DFT results

r2SCAN+rVV10 gives LaGaBi<sub>2</sub> (space group P6/mmm) a density of states at the Fermi energy of 0.26 per eV per atom. r2SCAN gives CaFe<sub>2</sub>B<sub>6</sub> (space group Immm) a density of states at the Fermi energy of 0.17 per eV per atom. r2SCAN gives Sc<sub>6</sub>RuCu<sub>5</sub> (space group Cmmm) a density of states at the Fermi energy of 0.71 per eV per atom. r2SCAN gives Y<sub>3</sub>Mg<sub>4</sub>Cu<sub>4</sub> (space group Immm) a density of states at the Fermi energy of 0.72 per eV per atom.